DFT results

[rev-vdW-DF2 on r2SCAN+rVV10 geometries] amorphous SiO2 of low density, reaction Si-O + NH3 → Si-NH2 + H-O of one molecule with one Si-O bond, at one 1.63 Å bond picked for a low transition state and for a low product, with the attacked Si bonded to 4 O, and the leaving O to 2 Si at an angle of 160° to the bond (remark: barely checked against measurements; the glass is a bond-switching model; probably about 0.2 eV too low, to judge by coupled cluster on molecules): transition-state energy relative to the gas-phase molecule and pristine glass = 0.58 eV, activation barrier ΔE‡ referenced to the molecule's most stable precursor state at the bond = 1.39 eV
[r2SCAN+rVV10] amorphous phase of GeSe2, reaction Se-Se + H2 → Se-H + H-Se of one molecule with one Se-Se bond, lowest among the bonds of this kind examined (remark: barely checked against measurements; a learned potential made the glass; probably about 0.2 eV too low, to judge by coupled cluster on molecules; a higher saddle may lie on the way): transition-state energy relative to the gas-phase molecule and pristine glass = 0.87 eV
[r2SCAN on r2SCAN+rVV10 geometries] amorphous phase of GeSe, reaction Ge-Se + HF → Ge-F + H-Se of one molecule with one Ge-Se bond, breaking one 2.55 Å bond, chosen for its low saddle-point energy, between an attacked Ge with 2 Se ligands and a leaving Se linking 2 Ge at an angle of 107° (remark: barely checked against measurements; a learned potential made the glass; probably about 0.2 eV too low, to judge by coupled cluster on molecules; the attacked bond doesn't fully break): transition-state energy relative to the gas-phase molecule and pristine glass = 0.42 eV, activation barrier ΔE‡ referenced to the molecule's most stable precursor state at the bond = 0.64 eV